First-principles data

A Pb-for-Sn substitution (next to 6 Se) in TaSn2SSe5 (space group P3m1) (on 1 of 8 sublattice sites) was studied in r2SCAN+D3(BJ), where its density of states within about 0.4 eV of the Fermi energy equals 0.244 states/eV per atom.